Simulation summary

compound; symmetry; case; theory; remark; result
BaCaPb; Pnma; -; MPB, on r2SCAN+rVV10 with the gap of HSE06; the shortest wavelength that was tried; shortest anomalous-dispersion wavelength λ_min of a waveguide 2359 nm
Zr2Se; Pnnm; (010) surface; r2SCAN meta-GGA; -; WF 3.5 eV
BaPd2In2; P4/nmm; -; r2SCAN meta-GGA; -; "crystal density 7.78 g/cm3; E_compound − E_competing phases 18 meV atom⁻¹; cohesive energy of the solid 3.69 eV per atom; electronic DOS g(EF) 0.54 per eV per atom"
RbCuHfSe3; Cmcm; temperature: 600, bands: hse06, carriers: electrons, doping: 19; AMSET without the carriers' screening of phonons (r2SCAN's bands fitted to HSE06's, with spin-orbit coupling); -; "electron mobility at 600 K (AMSET) 5 cm²/(V s); μe (AMSET, 600 K, second-best axis) 1 cm²/(V s); relative contribution of polar optical phonons to electron scattering in the pure crystal at 600 K 99 %; intrinsic electron–polar-phonon scattering rate at 600 K 594.5 per ps; μn from AMSET at 600 K and 10¹⁹ electrons/cm³ 5 cm²/(V s); electrical conductivity σ calculated with AMSET for 10¹⁹ cm⁻³ electron doping at 600 K 8 S/cm"
Sc3Zn2Al; Cmmm; (131) slab; r2SCAN+rVV10; -; γ_surf 1.6 J m⁻²
MgZnTeSe; P3m1; temperature: 300, mass of: Se, mass: 32.1; Boltzmann equation in r2SCAN, with Se's mass set to 32.1; -; "Tr(κph)/3 at T = 300 K from the phonon Boltzmann equation at the r2SCAN level, with one atomic species assigned a different mass 13.79 W m-1 K-1; largest principal value of the r2SCAN BTE lattice thermal conductivity tensor at 300 K with the mass of one element artificially altered 15.55 W m-1 K-1; lowest directional κL at 300 K (r2SCAN, phonon BTE, mass of one element altered) 10.29 W m-1 K-1; lattice thermal conductivity anisotropy κ_max/κ_min at 300 K with one element's mass changed (BTE, r2SCAN) 1.51; κ_lat (avg., isotopically pure, 300 K, r2SCAN-BTE, mass of one element modified) 14.44 W m-1 K-1; mean fractional linewidth ⟨Γ/ω⟩ at T = 300 K from the phonon BTE (r2SCAN, one element assigned a different mass) 1.06 %"
Y3Ag; Pnma; -; r2SCAN+rVV10; -; "crystal density 5.43 g/cm3; E_compound − E_competing phases 35 meV atom⁻¹; cohesive energy of the solid 4.18 eV per atom; electronic DOS g(EF) 0.60 per eV per atom"
Ca4FeAl5Si6O24(OH)2; Pm; -; r2SCAN+U; without LO-TO splitting; ω_max(Γ) 3511 cm⁻¹
La3CI5; P-1; -; r2SCAN+rVV10; -; net spin moment 0.0 Bohr magnetons per atom
Al2Te2O5(TeO3)2; P1; -; HSE06 hybrid DFT; -; computed Eg 5.0 eV
C14 Laves phase KAu2; P63/mmc; -; r2SCAN, harmonic; -; "maximum phonon frequency (r2SCAN) 164 cm⁻¹; lowest cell-doubling phonon frequency (r2SCAN, negative if imaginary) 22 cm⁻¹; r2SCAN ratio of the top to the bottom of the first phonon gap (1 if gapless) 1; r2SCAN rms vibrational amplitude of Au per Cartesian direction at 0 K 0.03727 angstrom; Au phonon band center from r2SCAN 73 cm⁻¹; average force constant of the Au atoms from the r2SCAN meta-GGA 72 N/m"
Sc8TiN6; R-3; -; r2SCAN meta-GGA; -; resistivity ρ at 300 K 28 μΩ·cm
Na2HgPb; Cmcm; -; r2SCAN+rVV10; -; bulk modulus B 20 GPa
ZrCuSn2; P4/nmm; (001) slab; r2SCAN meta-GGA; -; γ_surf 1.1 J m⁻²
Mn6CoRu; Cmmm; (221) slab; r2SCAN meta-GGA; -; WF 4.5 eV
YbNi4P2; P42/mnm; -; r2SCAN meta-GGA; -; bulk modulus B 175 GPa
La3YO6; Ia-3; gap: HSE06, wavelength: 589, thickness: 500; r2SCAN with independent particles and HSE06's gap, at 589 nm; -; "refractive index n at 589 nm (below the direct band gap) 1.971; double refraction at 589 nm (if that is longer than the direct-gap wavelength) 0.000"
RbZnScTe3; Cmcm; -; r2SCAN+rVV10; -; "crystal density 5.05 g/cm3; E_compound − E_competing phases -13 meV atom⁻¹; cohesive energy of the solid 3.55 eV per atom"
Sc2SnP; P63/mmc; (10-10) slab; r2SCAN meta-GGA; -; WF 3.7 eV
DyNiAl; P-62m; -; r2SCAN meta-GGA; -; "photon-energy span of the hyperbolic band 0.00 eV; C*ab 2; lightness L* 78.6; a* -2; b* -1; minimum plasma frequency over polarization directions 2.91 eV"
Zr2Se2S; R-3m; -; r2SCAN+rVV10; -; bulk modulus B 49 GPa
disodium tellurite; P-3; -; HSE06 hybrid DFT; -; net spin moment 0.0 Bohr magnetons per atom
YAu2Zn3; P6/mmm; -; r2SCAN meta-GGA; -; computed Eg 0.0 eV
2H-silver gallium oxide; -; -; Boltzmann equation in r2SCAN; -; "r2SCAN BTE coherent share of κ_lat at 300 K 0.88 %; anisotropy factor κ_lat(max)/κ_lat(min) at T = 300 K from the BTE with the r2SCAN meta-GGA 1.39; lattice thermal conductivity along the least conductive direction at 300 K (BTE, r2SCAN) 20.38 W m-1 K-1; mean phonon Γ/ω at 300 K (r2SCAN BTE) 1.45 %; directionally averaged lattice thermal conductivity κL at 300 K from the r2SCAN phonon BTE 23.01 W m-1 K-1"